1. diamond cubic silicon (space group Fd-3m), substitutional Se dopant complexed with an interstitial N atom (Se_Si–N_i), charge-state-specific ground-state geometry: DD-r²SCAN relaxation volume (charge state +1, electron reservoir at the VBM) 15.0 Å3, Ω_rel for q = +1 with E_F at the conduction-band minimum 12.3 Å3, (dE_f/dε_∥)_min over orientations, (001) biaxial strain, tension positive, q = +1, E_F = E_VBM -154 meV/%, largest (most positive) strain derivative of the formation energy among defect orientations, (001) biaxial tension, charge state +1, Fermi level at the valence band maximum -45 meV/%, lowest slope of formation energy vs. tensile strain among defect orientations, uniaxial stress along [110], charge +1, Fermi level at the valence band maximum -138 meV/%, max. dE_f/dε over orientations (uniaxial stress ∥ [110], tensile ε > 0, q = +1, E_F = E_VBM) 9 meV/%
2. cubic yttrium oxide, F on the O site complexed with Si on the Y site (FO–SiY), charge-state-specific ground-state geometry: r²SCAN (remark: not checked against measurements) relaxation volume (charge state -1, electron reservoir at the VBM) 5.8 Å3, Ω_rel for q = -1 with E_F at the conduction-band minimum 1.4 Å3
3. sphalerite zinc selenide, Li on the Zn site complexed with N on the Se site (LiZn–NSe), charge-state-specific ground-state geometry: r²SCAN (remark: the pair may not be bound; not checked against measurements) relaxation volume (charge state -2, electron reservoir at the VBM) -26.2 Å3, Ω_rel for q = -2 with E_F at the conduction-band minimum -47.2 Å3, biaxial strain coefficient of the formation energy ((001) plane, tensile strain positive) in charge state -2, Fermi energy at the valence-band maximum 88 meV/%, lowest slope of formation energy vs. tensile strain among defect orientations, uniaxial stress along [110], charge -2, Fermi level at the valence band maximum 39 meV/%, max. dE_f/dε over orientations (uniaxial stress ∥ [110], tensile ε > 0, q = -2, E_F = E_VBM) 50 meV/%
4. AlMo3 (space group Pm-3n), interstitial C atom (C_i), lowest-energy site, C coordinated by 4 Mo and 2 Al: r²SCAN (remark: rough, from a coarse k-mesh) relaxation volume ΔV_rel 9.7 Å3
5. β-gallium oxide, S on the O site complexed with an O interstitial (S_O–O_i), charge-state-specific ground-state geometry: r²SCAN (remark: the pair may not be bound; not checked against measurements) relaxation volume (charge state -2, electron reservoir at the VBM) 31.7 Å3, Ω_rel for q = -2 with E_F at the conduction-band minimum 17.2 Å3, biaxial strain coefficient of the formation energy ((001) plane, tensile strain positive) in charge state -2, Fermi energy at the valence-band maximum -464 meV/%, strain derivative of the defect formation energy under uniaxial tension along [100], charge state -2, Fermi level at the VBM -96 meV/%
6. CuAu-I ordered GaInAs2, Si on the In site complexed with the In vacancy (SiIn–VIn), alloy with ordered site occupancies, energetically preferred defect structure taken separately for each charge: HSE (remark: the spin is unsure; not checked against measurements) relaxation volume in charge state 0 -35.8 Å3, rate of change of formation energy with (001) in-plane biaxial tensile strain at charge 0 176 meV/%, min. dE_f/dε over orientations (uniaxial stress ∥ [100], tetragonal cell, tensile ε > 0, q = 0) 48 meV/%, max ∂E_form/∂ε for uniaxial stress along tetragonal [100], tension positive, maximum taken over orientations, charge state q = 0 124 meV/%
7. monoclinic zirconia, Sc on the Zr site complexed with Ta on the Zr site (ScZr–TaZr), charge-state-specific ground-state geometry: HSE (remark: not checked against measurements) relaxation volume in charge state 0 -4.3 Å3, rate of change of formation energy with (001) in-plane biaxial tensile strain at charge 0 88 meV/%, slope of defect formation energy vs. axial tensile strain, uniaxial stress in the [100] direction, q = 0 24 meV/%
8. MgO (space group Fm-3m), B on Mg's site next to Sc on Mg's site, in its lowest form at each charge: HSE (remark: not checked against measurements) relaxation volume (charge state +2, electron reservoir at the VBM) 8.1 Å3, Ω_rel for q = +2 with E_F at the conduction-band minimum 28.8 Å3, (dE_f/dε_∥)_min over orientations, (001) biaxial strain, tension positive, q = +2, E_F = E_VBM -120 meV/%, largest (most positive) strain derivative of the formation energy among defect orientations, (001) biaxial tension, charge state +2, Fermi level at the valence band maximum -105 meV/%, lowest slope of formation energy vs. tensile strain among defect orientations, uniaxial stress along [110], charge +2, Fermi level at the valence band maximum -79 meV/%, max. dE_f/dε over orientations (uniaxial stress ∥ [110], tensile ε > 0, q = +2, E_F = E_VBM) -32 meV/%